We ran DD-RSH-CAM with spin-orbit coupling on HgScAlSiO6 (C2) and found that its calculated band-gap energy is 5.15 eV.